When interstitial sodium in quartz (SiO$_2$) (space group P3$_2$21) (net spin moment: 1 μB for charge 0, 0 μB for charge -1, metastable defect configuration for charge 0) is calculated with HISS (remark: one charge is never the lowest (negative U); such barriers missed their lab check, and real ones can be far lower), the classical barrier for electron capture at charge state 0 (configuration-coordinate diagram) is 0.01 eV, the Marcus electron-capture barrier, q = 0 is 0.00 eV and the non-radiative hole-capture barrier by Marcus theory, starting from charge state -1 is 1.11 eV.
We ran DFT (PBEsol) on rutile-structured TiO$_2$ with Ti-site Hf substitution (1 in 8 f.u.) (relaxed to zero stress, C2/m symmetry) (remark: not checked against measurements) and found that its lowest Γ-point optical phonon frequency (24-atom cell, no LO-TO splitting) is 43 cm^-1 and its highest optical phonon frequency at q = 0 (24-atom cell, no non-analytical correction) is 807 cm^-1.
When N on O's site in amorphous In-Ga-Zn oxide (In:Ga:Zn = 4:2:3) (at an O site originally bonded to Zn at 1.90 Å, In at 2.05 Å, In at 2.19 Å) is calculated with HSE06 (relaxed in HSE06) (remark: a learned potential made the glass; not checked against measurements, and a related check on crystals missed; one site in one model; may include the glass's own relaxation), the effective electron–electron correlation energy U is -0.23 eV.
We ran HSE06 on r2SCAN geometries on an O atom (bonded to 4 In at 2.11 to 2.50 Å) in amorphous InGaZnO4 of low density (5.24 g/cm³) (defect-free, quenched sample 2) (remark: such values missed their lab check; a learned potential made the glass) and found that its C_Q(¹⁷O) is 3.36 MHz.